DFT results

We ran DFT (LDA) on a sheet of MoSeTe in P-3m1 (3 layers) and found that its harmonic mean of the directional hole effective masses is 0.798 m0. We ran DFT-PBEsol on tetragonal ordered Mg0.5Zn0.5F2 in I41md (remark: doubtful) and found that its harmonic mean of the directional hole effective masses is 2.857 m0. When monoclinic Li4ZrPbO6 in C2 is calculated with DFT-PBE (remark: doubtful), the harmonic mean of the directional hole effective masses is 3.146 m0. We ran DFT-PBEsol on tetragonal Sr4Hf2ZrTiO12 in P4/m (remark: doubtful) and found that its harmonic mean of the directional hole effective masses is 2.018 m0. We ran DFT (LDA) on trigonal Pb2SbAs3O12 in P312 and found that its harmonic mean of the directional hole effective masses is 0.629 m0. We ran PBE+D3(BJ) on monoclinic ordered WSe1.5Te0.5 in P21/m and found that its harmonic mean of the directional hole effective masses is 0.971 m0. When orthorhombic ScInAl2O6 in Imm2 is calculated with DFT-PBE (remark: doubtful), the harmonic mean of the directional hole effective masses is 1.418 m0. We ran DFT-PBE on tetragonal MgCdGe2P4 in I-4 and found that its harmonic mean of the directional hole effective masses is 0.234 m0 and its enthalpy of mixing ΔH_mix from the I-42d end members MgGeP2 and CdGeP2 is -1.865 meV/atom. When a 2D sheet of monoclinic SnPtS2Se2 in P2/m (3-layer slab) is calculated with rev-vdW-DF2, the harmonic mean of the directional hole effective masses is 0.768 m0. When a sheet of Bi2SSeTe is calculated with DFT (LDA) (remark: doubtful), the harmonic mean of the directional hole effective masses is 0.430 m0. When monoclinic YGa3Sc6N10 in Pm is calculated with AM05, the harmonic mean of the directional hole effective masses is 0.476 m0. We ran DFT-PBE on K2AgSbCl6 in Fm-3m and found that its harmonic mean of the directional hole effective masses is 0.357 m0. When orthorhombic Ba2SrTi3O9 in Cmmm is calculated with rSCAN (remark: doubtful), the harmonic mean of the directional hole effective masses is 1.219 m0. We ran optB88-vdW on a 2D sheet of orthorhombic germanium monosulfide in Pnma (1L nanosheet) (remark: doubtful) and found that its harmonic mean of the directional hole effective masses is 0.815 m0. When monoclinic GeSiAs2O in Cc is calculated with PBE+D3(BJ), the harmonic mean of the directional hole effective masses is 0.519 m0. When monoclinic ordered MoTe0.5S1.5 in Cm is calculated with DFT (LDA), the harmonic mean of the directional hole effective masses is 0.882 m0.